Calculated properties

crystal; method; remark; result
Pbam PbZrO3(001) on I-42d CdGeAs2(100); r2SCAN+rVV10; -; "work of separation 1.08 J/m²; shortest distance across 1.80 Å; interface dipole -0.709 eV"
P63/mmc La(0001) on Fm-3m HfC(100); r2SCAN+rVV10; -; "work of separation 2.22 J/m²; shortest distance across 2.58 Å; contact potential -0.876 eV"
Ti5Si3 (10-10) with an Ag (111) overlayer, coincidence cell 2; r2SCAN+rVV10; -; "work of separation 2.86 J/m²; shortest distance across 2.59 Å; contact potential 0.691 eV"
Tl (0001) with a Pt (111) overlayer, coincidence cell 4; r2SCAN+rVV10; -; "work of separation 2.63 J/m²; shortest distance across 2.67 Å; contact potential 2.20 eV"
V (111) with a Pt (111) overlayer, coincidence cell 2; r2SCAN+rVV10; -; "work of separation 6.05 J/m²; shortest distance across 2.43 Å; contact potential 1.91 eV"
SrNbO3 (100) with a TaN (10-10) (P-62m) overlayer; r2SCAN+rVV10; -; "work of separation 2.71 J/m²; shortest distance across 2.04 Å; contact potential 2.51 eV"
Ba3P2O8 (0001) with a PrB6 (111) overlayer; r2SCAN+rVV10; this method failed a lab check: work of separation; work of separation 0.648 J/m²
Cu2ZnGeS4 (001) with an ErMg (100) overlayer; r2SCAN+rVV10; this method failed a lab check: work of separation; work of separation 3.37 J/m²
Cs2S3 (010) with a Bi2O3 (10-1) overlayer; r2SCAN+rVV10; -; "work of separation 0.637 J/m²; shortest distance across 2.83 Å; interface dipole 1.14 eV"
Cu (100) with a ZrTe (10-11) overlayer, coincidence cell 2; r2SCAN+rVV10; -; "work of separation 2.47 J/m²; shortest distance across 2.64 Å; contact potential -1.41 eV"
Er (0001) with a Ho (0001) overlayer; r2SCAN+rVV10; -; "work of separation 2.68 J/m²; shortest distance across 3.46 Å; contact potential -0.00123 eV"
Pr2O2S (01-11) with a Pt (111) overlayer, coincidence cell 2; r2SCAN+rVV10; this method failed a lab check: work of separation; work of separation 1.55 J/m²
GaAsO4 (0001) with an Ag (111) overlayer, coincidence cell 3; r2SCAN+rVV10; this method failed a lab check: work of separation; work of separation 1.21 J/m²
NaBr (100) with a V (100) overlayer; r2SCAN+rVV10; this method failed a lab check: work of separation; work of separation 0.432 J/m²
cubic LaAlO3 (110) with a TiN (100) overlayer; r2SCAN+rVV10; this method failed a lab check: work of separation; work of separation 1.28 J/m²
ZrN (100) with a Zr2Si (001) overlayer; r2SCAN+rVV10; -; "work of separation 3.18 J/m²; shortest distance across 2.26 Å; contact potential 2.04 eV"
C2/m Y2Si2O7(110) on F-43m AlSb(110); r2SCAN+rVV10; -; "work of separation 0.748 J/m²; shortest distance across 1.80 Å; interface dipole -1.72 eV"
RbTbS2 (0001) with a SrTiO3 (110) overlayer; r2SCAN+rVV10; -; "work of separation 0.260 J/m²; shortest distance across 3.06 Å; interface dipole 1.98 eV"
PtCoO2 (0001) with a La2BiO2 (101) overlayer; r2SCAN+rVV10; -; "work of separation 3.07 J/m²; shortest distance across 2.20 Å; contact potential -2.02 eV"
FeS2 (100) with a Ho (10-10) overlayer; r2SCAN+rVV10; this method failed a lab check: work of separation; work of separation 3.42 J/m²
Pbca PdS2(001) on P4mm BaTiO3(100); r2SCAN+rVV10; -; "work of separation 0.750 J/m²; shortest distance across 2.67 Å; interface dipole -0.638 eV"
CoF2 (100) with a Th (111) overlayer; r2SCAN+rVV10; this method failed a lab check: work of separation; work of separation 2.81 J/m²
Si (100) with a K2O (111) overlayer, coincidence cell 3; r2SCAN+rVV10; -; "work of separation 1.85 J/m²; shortest distance across 1.65 Å; interface dipole -4.94 eV"
SrN6 (011) with an InP (110) overlayer; r2SCAN+rVV10; -; "work of separation 0.622 J/m²; shortest distance across 2.35 Å; interface dipole 0.369 eV"